Calculated properties

Ag1 Cr1 S4 Tl2 in C2/c
functional: r2SCAN+rVV10
sizes of spin moments (with spin-orbit coupling, Cr): 1.25 μB
net spin moment (with spin-orbit coupling): 1.00 μB per formula unit

Au5 In1 Zn1 in Cmcm
functional: DFT (r2SCAN)
unscreened plasma energy of free electrons: 7.00 eV
least unscreened plasma energy over polarisations: 6.72 eV
plasmonic quality −ε1/ε2 at 633 nm: 0.96
sunlight absorbed by an opaque piece: 25 %
daylight through a 10 nm film: 25 %
width of hyperbolic range: 0.00 eV

Gd2TiO5 in Pnma
functional: DFT (r2SCAN)
distance to the next valence band of its spin: 0.01 eV

La2MgIrO6 in R-3
functional: DFT (r2SCAN)
interband ε2 (3 eV): 1.5
interband ε2 (5 eV): 0.46